Calculated properties

Crystal; System; Method; Result
gaseous ZnMe(SiMe3); name: methyl(trimethylsilyl)zinc; ωB97M-V//ωB97X-D3(BJ); change in cation energy upon geometry optimization from the neutral structure -0.55 eV
gaseous BeCl2; name: beryllium dichloride; ωB97M-V//ωB97X-D3(BJ); change in cation energy upon geometry optimization from the neutral structure 0.00 eV
gaseous AlCpH2; name: (cyclopentadienyl)dihydridoaluminium; ωB97M-V//ωB97X-D3(BJ); change in cation energy upon geometry optimization from the neutral structure -0.23 eV
gaseous ZrH3Cl; name: chlorotrihydridozirconium; ωB97M-V//ωB97X-D3(BJ); "cation relaxation energy (E_rearranged − E_neutral geometry) -2.93 eV; E(anion, optimized) − E(anion, neutral geometry) -0.26 eV"
gaseous BaMe2; name: dimethylbarium; ωB97M-V//ωB97X-D3(BJ); "change in cation energy upon geometry optimization from the neutral structure -0.72 eV; E(anion, optimized) − E(anion, neutral geometry) -0.05 eV"
gaseous ZnEt(SiMe3); name: ethyl(trimethylsilyl)zinc; ωB97M-V//ωB97X-D3(BJ); change in cation energy upon geometry optimization from the neutral structure -0.52 eV
gaseous PH2Ph; name: phenylphosphine; ωB97M-V//ωB97X-D3(BJ); change in cation energy upon geometry optimization from the neutral structure -0.89 eV
gaseous ZnHBr; name: bromohydridozinc; ωB97M-V//ωB97X-D3(BJ); change in cation energy upon geometry optimization from the neutral structure -0.16 eV